Calculated properties

P63/mmc Ta3AlC2(0001) on R-3m CaCN2(01-12) by r2SCAN+rVV10 → shortest film–substrate distance 2.15 Å, potential step due to the interface dipole 2.06 eV
InSb (100) [F-43m] covered by HoAs (100) [Fm-3m] by r2SCAN+rVV10 → shortest film–substrate distance 2.72 Å, potential step due to the interface dipole -0.361 eV
ZnP2 (001) [P43212] covered by Au (111) [Fm-3m] by r2SCAN+rVV10 → shortest film–substrate distance 2.39 Å, potential step due to the interface dipole 0.766 eV
P6/mmm HfB2(0001) on F-43m InP(111)B by r2SCAN+rVV10 → shortest film–substrate distance 2.52 Å, potential step due to the interface dipole -0.431 eV
P6/mmm MgB2(10-11) on Imma Zn2SnO4(100) [spinel (110)] by r2SCAN+rVV10 → shortest film–substrate distance 1.40 Å, potential step due to the interface dipole -1.12 eV
KNdTe2 (10-14) [R-3m] covered by Na (100) [Im-3m] by r2SCAN+rVV10 → shortest film–substrate distance 3.06 Å, potential step due to the interface dipole -0.496 eV
ZnTe (100) [F-43m] covered by Au (100) [Fm-3m], fit 2 by r2SCAN+rVV10 → shortest film–substrate distance 2.56 Å, potential step due to the interface dipole 0.562 eV
Ca2Si (001) [Pnma] covered by Pt (111) [Fm-3m] by r2SCAN+rVV10 → shortest film–substrate distance 2.33 Å, potential step due to the interface dipole 3.13 eV
SnNb2O6 (100) [C2/c] covered by TiAl (101) [P4/mmm] by r2SCAN+rVV10 → shortest film–substrate distance 1.92 Å, potential step due to the interface dipole 0.914 eV
BaTiO3 (100) [P4mm] covered by Pt3Si (11-1) [C2/m], fit 2 by r2SCAN+rVV10 → shortest film–substrate distance 1.69 Å, potential step due to the interface dipole 0.847 eV
SrZrO3 (100) [Pm-3m] covered by Co (0001) [P63/mmc] by r2SCAN+rVV10 → shortest film–substrate distance 1.98 Å, potential step due to the interface dipole 1.82 eV
KZnF3 (100) [Pm-3m] covered by TiGa3 (001) [I4/mmm] by r2SCAN+rVV10 → shortest film–substrate distance 2.14 Å, potential step due to the interface dipole 0.387 eV
ScAuSn (110) [F-43m] covered by PtCoO2 (01-12) [R-3m] by r2SCAN+rVV10 → shortest film–substrate distance 1.99 Å, potential step due to the interface dipole 0.622 eV
CrN (100) [Fm-3m] covered by Au (100) [Fm-3m] by r2SCAN+rVV10 → shortest film–substrate distance 2.41 Å, potential step due to the interface dipole 1.32 eV
KF (100) [Fm-3m] covered by PrCd (100) [Pm-3m] by r2SCAN+rVV10 → shortest film–substrate distance 2.62 Å, potential step due to the interface dipole 3.31 eV
6H SiC (10-10) covered by NbN (100) [Fm-3m] by r2SCAN+rVV10 → shortest film–substrate distance 1.77 Å, potential step due to the interface dipole -1.68 eV